Formula	Symmetry	Case	Theory	Result
hexagonal Sb2Te	P-3m1, no. 164	under biaxial strain of +3% in the (0001) plane	BEEF-vdW	cell volume per atom 34.9 Å3/atom
Cd4SSeTe2	Pmm2, no. 25	-	HLE17	density of states within about 0.2 eV of the Fermi energy 0.182 states/eV per atom
Zr2N2Se	P63/mmc	-1% biaxial strain in the (0001) plane	HISS	calculated direct gap E_g,dir 3.052 eV; E_strained − E_unstrained 3.492 meV/atom; average in-plane stress (σ_xx + σ_yy)/2 (tensile > 0) -3.789 GPa
BaNi2Ge2	Fmmm	-	PBEsol+DMFT	calculated band gap E_g 0.00 eV
SrMg2PAs	P3m1	on the lattice of CaMg2PAs	M08-HX	calculated direct gap E_g,dir 4.973 eV
PTaO4	Cm	-	r²SCAN	calculated direct gap E_g,dir 2.589 eV
ScCuCoGa	F-43m	on the lattice of ScIrCoGa	HSE	calculated band gap E_g 0.00 eV
Bi2Se2Te	I4/mmm	-	SG4	density of states within about 0.2 eV of the Fermi energy 0.208 states/eV per atom
lithium hexafluorogermanate	P-31m, no. 162	-	HSE	calculated band gap E_g 8.92 eV
P2Te5	Fdd2, no. 43	-	evGW0@r2SCAN	calculated band gap E_g 1.08 eV
Ge5Sn	P3m1, no. 156	at 3 GPa	SevenNet-l3i5 (machine-learned potential)	cell volume per atom 24.3 Å3/atom
Al5InSb6	R3, no. 146	-	PET-OMAD-S (machine-learned potential)	C44 21.65 GPa; Poisson's ratio (Voigt–Reuss–Hill average) 0.282; empirically estimated Vickers hardness 3.813 GPa; longitudinal wave velocity of the polycrystalline aggregate 4.282 km/s; isotropic aggregate V_S 2.359 km/s; elastic Debye temperature θ_D 252.2 K
Cu3S3TeV	R3m, no. 160	-	PET-OMAD-S (machine-learned potential)	G_H 27.20 GPa; E_VRH 68.17 GPa; C11 81.45 GPa; C12 24.18 GPa; C13 31.65 GPa; C33 76.39 GPa
InSSeZr	R3m, no. 160	-	optB88-vdW	heat of formation -1.23 eV per atom
Br2Pb3S2	C2/m, no. 12	-	GGA-PBEsol	cell volume per atom 31.9 Å3/atom
Al2Au2S3Se	Cm, no. 8	-	WC	calculated direct gap E_g,dir 2.240 eV